DFT results

Ba3RuSb2O6 [P-3m1] by hybrid DFT (HSE06) → calculated band gap 0.0 eV
CuGa2Te4 [P-42m] by PBEsol+D3(BJ) → calculated band gap 0.0 eV